## orthorhombic (Pca2_1) Hf0.5Zr0.5O2(001) ferroelectric capacitor with O-terminated RuO2(100) electrodes at zero bias, 8 cation planes thick, ordered alloy, rutile RuO2 strained to fit the film, abrupt single-domain model, polarization counted from cubic fluorite, with 1/2 N added for each outermost cation at its top interface, polarized toward the top interface
r2SCAN+rVV10 results
remark: not checked against measurements
out-of-plane zero-field polarization of the structure in the film's middle (counted from cubic fluorite): 52.6 μC/cm²
out-of-plane strain in the film's middle (relative to the bulk at the same in-plane lattice): -0.5 %
mean out-of-plane polar cation-anion offset in the bulk: 0.29 Å

## a shorted capacitor of wurtzite Al0.67Sc0.33N (0001) between Mo(110) electrodes, 8 cation planes thick, ordered alloy with zigzag chains of the rarer cation, at -1% biaxial strain, bcc Mo strained to fit the film, abrupt single-domain model
r2SCAN+rVV10 results
remark: not checked against measurements; the electrode is strained by up to 5.3%
out-of-plane zero-field polarization of the structure in the film's middle (counted from the layered hexagonal structure): 111.5 μC/cm²
electric displacement field in the film's middle: 111.2 μC/cm²
out-of-plane strain in the film's middle (relative to the bulk at the same in-plane lattice): -0.2 %

## W/o-Hf0.5Zr0.5O2/W stack in short circuit ((001)-oriented Pca2_1 film, (110)-oriented metal), 8 cation planes thick, ordered alloy, bcc W strained to fit the film, single domain, polarization counted from cubic fluorite, with Ga in place of all the outermost cations and 1/2 O removed for each outermost cation at its top interface, polarized away from the top interface
r2SCAN+rVV10 results
remark: not checked against measurements; an interface reacted
out-of-plane zero-field polarization of the structure in the film's middle (counted from cubic fluorite): 46.1 μC/cm²
electric displacement field in the film's middle: 43.8 μC/cm²
out-of-plane strain in the film's middle (relative to the bulk at the same in-plane lattice): 0.1 %

## tetragonal P4mm PbZr0.5Ti0.5O3(001) slab between two VN(001) contacts held at the same potential, 17 cation planes thick, ending in PbO, ordered alloy, rock-salt VN strained to fit the film, abrupt single-domain model
r2SCAN+rVV10 results
remark: not checked against measurements; carriers spilled into the film in r2SCAN+rVV10, so barriers and fields reflect a pinned band edge, not the interface
out-of-plane zero-field polarization of the structure in the film's middle: 88.9 μC/cm²
electric displacement field in the film's middle: 90.1 μC/cm²

## a shorted capacitor of polar (Pca21) HfO2 (001) between Mo(110) electrodes, 8 cation planes thick, bcc Mo strained to fit the film, abrupt single-domain model, polarization counted from cubic fluorite, with 1/2 O removed and 1/2 N added for each outermost cation at its top interface, polarized toward the top interface
r2SCAN+rVV10 results
remark: not checked against measurements
out-of-plane zero-field polarization of the structure in the film's middle (counted from cubic fluorite): 51.8 μC/cm²
electric displacement field in the film's middle: 51.1 μC/cm²
out-of-plane strain in the film's middle (relative to the bulk at the same in-plane lattice): 0.0 %
mean out-of-plane polar cation-anion offset in the bulk: 0.29 Å